DFT results

Within r2SCAN meta-GGA, K₂Li₂TiS₄ (P4₂/mcm, No. 132) is found to have a splitting of the top two valence bands of 0.29 eV.
Within r2SCAN+rVV10, C₁₂H₁₆Br₂ (P2₁/c, No. 14) is found to have a splitting of the top two valence bands of 0.00 eV.
RaMg₂Sb₂ (P-3m1, No. 164) was studied in r2SCAN+rVV10, where its splitting of the top two valence bands equals 0.00 eV.
AgGaCl₄ (P-42c, No. 112) was studied in r2SCAN+rVV10, where its splitting of the top two valence bands equals 0.00 eV.